1. solid Mn(C11H12N)(CO)3, molecular crystal, space group P-1, 2 formula units per primitive cell: rev-vdW-DF2 density 1.566 g/cm³, lowest optical phonon wavenumber at Γ 29 cm-1
2. gas-phase protolysis Ru(C2H5)Cp(CO)2 + HBr → RuCpBr(CO)2 + C2H6: PW6B95-D3(BJ)//ωB97X-D3(BJ) (remark: the same calculation in ωB97M-V missed its lab check on activation energies) transition-state enthalpy at 298 K (relative to the separated reactants, singlet path, step 2 of 2) 31.3 kJ/mol
3. amorphous indium magnesium oxide (In:Mg = 5:1 in atomic ratio) with interstitial hydrogen, 145-atom sample no. 1: DFT (r2SCAN) (remark: a learned potential made the glass; not checked against measurements) mean energy over all O sites, relative to the most stable form found (charge +1) 0.92 eV, standard deviation of the energy over all O sites (charge +1) 0.37 eV
4. NH<sub>2</sub>NH(ads) → NHNH(ads) + H(ads) on the Pt(111) surface: optB88-vdW//rev-vdW-DF2 (remark: not checked against measurements) reaction energy (each species adsorbed separately) 0.43 eV
5. Ge(111) with one H on each top Ge atom, etch step (*Ge)2GeI2 → the surface without it + GeI2(g) (GeI2 leaving; once the site has reacted with 1 HI), 1.25 nm² cell: rev-vdW-DF2//r2SCAN+rVV10 (remark: r2SCAN+rVV10 missed its lab check on barriers; the product is barely a minimum; the saddle may be that of another motion) reverse barrier (from the adsorbed products) 0.00 eV
6. SiGe (space group F-43m) doped with Zn to 1.5×10²¹ cm⁻³ (6.25% substitution of Ge), ordered alloy, periodic array of neutral dopants, at the undoped r2SCAN lattice, no spin-orbit coupling: LAK on r2SCAN geometries (remark: the same calculation in HSE06 missed its lab check) theoretical change in the band gap (undoped host with as many holes in jellium) 0.059 eV, optical effective mass (undoped host with as many holes in jellium) 0.410 m_e, unscreened plasma energy (undoped host with as many holes in jellium) 3.14 eV
7. wurtzite AlN (space group P63mc), C on Al's site, net spin 1 μB at charge -2 and 0 μB at charge -3, in a metastable form at charge -3: DFT (r2SCAN) (remark: it has rearranged away from the named sites; one charge is never the lowest (negative U); one vibration describes it poorly; such values missed their lab check) Huang Rhys factor (charge -2, from the geometry of charge -3) 18, effective phonon energy (charge -2, along the -2/-3 configuration coordinate) 66 meV, Huang Rhys factor (charge -3, from the geometry of charge -2) 34, effective phonon energy (charge -3, along the -2/-3 configuration coordinate) 49 meV, emission width at 0 K (hole capture at charge -3) 0.43 eV
8. clean (10-10)-oriented GaN with a lone scandium atom in the closest of the like top-layer sites not bonded to the reaction site, reaction Ga(CH3)3(g) → Ga(CH3)2* + CH3* (dissociative adsorption; Ga(CH3)2 goes to the N atom and CH3 to the Ga atom) at two bonded surface atoms (bare Ga and bare N), 1.32 nm² cell: transition-state theory on rev-vdW-DF2//r2SCAN+rVV10 (remark: r2SCAN+rVV10 missed its lab check on barriers) log10 of the rate constant of crossing the barrier in s⁻¹ (from the adsorbed state, 700 °C) 12.0, log10 of the rate constant of crossing the barrier in s⁻¹ (from the adsorbed state, 900 °C) 12.1, log10 of the rate constant of crossing the barrier in s⁻¹ (from the adsorbed state, 1100 °C) 12.2